## ScMn4As2 [P42/mnm]
r²SCAN results
Mn quadrupolar coupling constant C<sub>Q</sub> (absolute value): 38.7 MHz
highest ν<sub>NQR</sub>(Mn): 11.6 MHz
V<sub>zz</sub>(As): 3.86 ×10²¹ V/m²
EFG asymmetry (As): 0.09
As quadrupolar coupling constant C<sub>Q</sub> (absolute value): 29.0 MHz
highest ν<sub>NQR</sub>(As): 14.5 MHz

## GeNbTi<sub>2</sub> [P4/mmm]
r²SCAN results
Nb quadrupolar coupling constant C<sub>Q</sub> (absolute value): 48.8 MHz
highest ν<sub>NQR</sub>(Nb): 8.14 MHz
V<sub>zz</sub>(Ge): 2.07 ×10²¹ V/m²
EFG asymmetry (Ge): 0.00
Ge quadrupolar coupling constant C<sub>Q</sub> (absolute value): 9.79 MHz
highest ν<sub>NQR</sub>(Ge): 1.63 MHz